Simulation summary

Q: What does GGA-PBEsol give for a missing silicon atom next to a tin dopant on a silicon site (V_Si–Sn_Si) in 3C-silicon carbide (in the lowest form on its migration path) (remark: not checked against measurements)?
A: The relaxation volume at charge +1, Fermi level at the top of the valence band is -2.4 Å³ and the relaxation volume at charge +1, Fermi level at the bottom of the conduction band is -3.1 Å³.

Q: What does HSE06 give for a missing phosphorus atom next to a zinc dopant on a gallium site (V_P–Zn_Ga) in cubic gallium phosphide (in its lowest form at each charge) (remark: not checked against measurements)?
A: The relaxation volume at charge +2, Fermi level at the top of the valence band is 18.2 Å³, the relaxation volume at charge +2, Fermi level at the bottom of the conduction band is 11.8 Å³, the linear strain dependence of the formation energy under in-plane biaxial tension on (001), defect charge +2, Fermi level pinned at the valence band edge is -114 meV/%, the lowest slope of formation energy vs. tensile strain among defect orientations, uniaxial stress along [110], charge +2, Fermi level at the valence band maximum is -66 meV/% and the formation energy change per unit tensile strain under [110] uniaxial stress, highest value over orientations, q = +2, E_F at the valence band maximum is -45 meV/%.

Q: What does HSE06 give for an yttrium dopant on an aluminum site next to a hafnium dopant on an aluminum site (Y_Al–Hf_Al) in alpha-aluminum oxide (in its lowest form at each charge) (remark: not checked against measurements)?
A: The relaxation volume at charge -1, Fermi level at the top of the valence band is 28.8 Å³, the relaxation volume at charge -1, Fermi level at the bottom of the conduction band is 20.6 Å³, the linear strain dependence of the formation energy under in-plane biaxial tension on (001), defect charge -1, Fermi level pinned at the valence band edge is -806 meV/%, the lowest slope of formation energy vs. tensile strain among defect orientations, uniaxial stress along [100], charge -1, Fermi level at the valence band maximum is -324 meV/% and the formation energy change per unit tensile strain under [100] uniaxial stress, highest value over orientations, q = -1, E_F at the valence band maximum is -243 meV/%.